First-principles data

Bi₃SbO₇ (110) surface (P-1) by band alignment (HSE06, as a correction to r2SCAN+rVV10) => energy difference EC − E(H⁺/H₂) at pH 7 (HSE06, vacuum scale) 2.48 eV, depth of the valence band edge below the water oxidation level at pH 7 with the HSE06 hybrid functional -0.12 eV, lower of the HER and OER driving forces at pH 7 for the most stable facet (HSE06) -0.12 eV
CuGa₃As₂Te₂ (114) surface (P-4m2), against: water by band alignment (HSE06, as a correction to r2SCAN+rVV10) => energy difference EC − E(H⁺/H₂) at pH 7 (HSE06, vacuum scale) 0.11 eV, depth of the valence band edge below the water oxidation level at pH 7 with the HSE06 hybrid functional -0.26 eV, limiting driving force for water splitting at pH 7 (HSE06) -0.26 eV
Li₂SrGeTe₄ (100) surface (I-42m) by band alignment (HSE06, as a correction to r2SCAN+rVV10) (remark: about 1.1 eV more on a face of like energy) => energy difference EC − E(H⁺/H₂) at pH 7 (HSE06, vacuum scale) -1.12 eV
Sr₅Nb₄O₁₅ (0001) surface (P-3c1), atoms: as cut, against: water by band alignment (HSE06, as a correction to r2SCAN+rVV10) => energy difference EC − E(H⁺/H₂) at pH 7 (HSE06, vacuum scale) 3.87 eV, depth of the valence band edge below the water oxidation level at pH 7 with the HSE06 hybrid functional -0.70 eV, limiting driving force for water splitting at pH 7 (HSE06) -0.70 eV